DFT results

compound; symmetry; theory; remark; formation energy [eV per atom]
MgIrZn2; I4/mmm, no. 139; HSE06; -; -0.35
ordered VI0.75Br1.25; Cm, no. 8; r²SCAN+rVV10; not the ground state; -1.33
Cs3LaLu2S6; Cm; PET-OMat-S (machine-learned potential); -; -1.82
LaRuSi; P4/nmm; vdW-DF-cx; -; -0.75
Sb2Sc2Se3STe2; Cm, no. 8; HSE06+D3(BJ); -; -1.08
Pt10PdAu; C2/m, no. 12; HSE06; -; 0.00
ordered Cd0.8Hg0.2Se; R3m, no. 160; r2SCAN; -; -0.66
In2Ga2PAs3; R3m, no. 160; HSE06; doubtful: it includes the strain energy of another functional's geometry; -0.37
HfPdCuSi2; I-4m2, no. 119; AM05; -; -0.68
In2AlAsSb2; P3m1, no. 156; r²SCAN+D3(BJ); doubtful: it includes the strain energy of another functional's geometry; -0.27
CsSrBiBr6; P312; LDA; doubtful: it relaxed to a cell whose proportions differ from the given one's by over 8%; -1.73
W3Zn2CdIn6; Fmmm, no. 69; PBEsol; -; 0.42
Mo2InGaO6; Pm; r2SCAN; -; -1.66
Sr3SiO; Imma, no. 74; OFR2; -; -1.40
Hg2SnSiBi4; I-4, no. 82; r2SCAN; -; 0.19
LiBa2CuSb2; P-6m2, no. 187; r2SCAN; -; -0.98
BaSrRh4Ge2As2; Amm2, no. 38; PBEsol; -; -0.80
ordered Ge0.7Si0.3; R3m, no. 160; optB86b-vdW; doubtful: it includes the strain energy of another functional's geometry; 0.03
Cs3Au2Cl2Br3; I4/mmm, no. 139; MACE-MPA-0 (machine-learned potential); -; -1.16
PdPt2Pb2; R-3m; TPSS; doubtful: it includes the strain energy of another functional's geometry; -0.05
WVN; P3m1; PBEsol; -; -0.57
TaAu3; I4/mmm; SevenNet-l3i5 (machine-learned potential); -; 0.06
ZrNbGe2Sb2; P4mm, no. 99; rSCAN; -; -0.52
Zr3RhNi2; P4/mmm, no. 123; HSE06; -; -0.51